DFT results

crystal; symmetry; method; remark; result
W2Nb2Se5Te3; P3m1; rSCAN; -; calculated energy gap 0.00 eV
HgI; P6_3mc; rSCAN; doubtful; "density of states within about 0.2 eV of the Fermi energy 0.410 states/eV per atom; ⟨vF⟩ 3.407 10⁵ m/s"